Simulation summary

Calculations on a (100)-oriented surface of Ti2SiGe (C2/m) (6.5 Å film) with r2SCAN (remark: doubtful: it includes the strain energy of another functional's geometry) yield a surface formation energy of 1.01 J m-2. Calculations on the (11-20) surface of InGaPAs (P3m1) (4.1 Å film) with PBE+D4 (remark: doubtful: it includes the strain energy of another functional's geometry) yield a surface formation energy of 0.59 J m-2. With SevenNet-0 (machine-learned potential), we obtain for the (110) surface of MgZnO2 (P4/mmm) (8.4 Å film) a surface formation energy of 0.72 J m-2. With LDA, we obtain for a (010)-oriented surface of LiSrSb (Pnma) (9.5 Å film) a surface formation energy of 0.77 J m-2. Calculations on the (001) surface of rock-salt AgCl (Fm-3m) (10.9 Å film) with LDA (remark: doubtful: it includes the strain energy of another functional's geometry) yield a surface formation energy of 0.33 J m-2. Calculations on a (101)-oriented surface of beta-tin (I41/amd) (11.3 Å film) with PBEsol (remark: doubtful: it includes the strain energy of another functional's geometry) yield a surface formation energy of 0.46 J m-2. In the lab, Sn (I41/amd) shows a mean surface energy of 0.68 J/m² (at the melting point). Calculations on a (11-20)-oriented surface of Pb2STe (R-3m) (4.4 Å film) with PET-OMat-S (machine-learned potential) yield a surface formation energy of 0.16 J m-2. With r2SCAN, we obtain for the (010) surface of PbSO3 (P21/m) (10.6 Å film) a surface formation energy of 0.41 J m-2.